Simulation summary

Sn₆V₆La(101̄1) in P6/mmm, hexagonal, 4.2 Å slab by DFT-PBEsol → WF 4.5 eV
PtY₂Te(112̄0) in R3m, rhombohedral, 8.3 Å slab by DFT-HSE06 → WF 3.3 eV
RhRuTi₂(110) in Fm3̄m, cubic, 4.3 Å slab by DFT-r2SCAN → WF 4.2 eV
VTe₅ in Cmcm, orthorhombic, 2D form, N = 2 layers by HSE06+D3(BJ) (remark: doubtful: the k-mesh, or the interpolation on it, may be too coarse) → WF 4.4 eV
LaFI₂, Ba-on-La substitution (BaLa) in a sheet, 1 out of 9 by DFT-r2SCAN → WF 6.9 eV
Ti₂Ge(101̄0) in P6̄2m, hexagonal, 6.0 Å slab by DFT (LDA) → WF 3.8 eV
FeRuZrSc(110) in F4̄3m, cubic, 11.1 Å slab by DFT-HSE06 (remark: doubtful) → WF 4.1 eV
In₃AuSr₃Ge₂(101̄0) in P6̄2m, hexagonal, 19.6 Å slab by DFT-r2SCAN → WF 2.8 eV
Zr₂O(110) in Pnnm, orthorhombic, 11.4 Å slab by HSEsol → WF 3.4 eV
TiAu, (100) film, about 14 Å thick, with Ag for the outermost Au by DFT-PBEsol → WF 4.4 eV
ZnTi₅Sb₂(101) in I4/mcm, tetragonal, 11.4 Å slab by OFR2 → WF 3.7 eV
AlCu₂IrSc₄(101̄0) in R3̄m, rhombohedral, 6.6 Å slab by HISS → WF 3.5 eV